Calculated properties

Crystal, Symmetry, Method, Remark, Result
UCN, C2/m, DFT (r2SCAN), the magnetic order is undecided, magnetization M 0.40 μ_B/atom
Ni₆As, No. 176, DFT-PBE, -, average volume per atom 11.2 Å^3/atom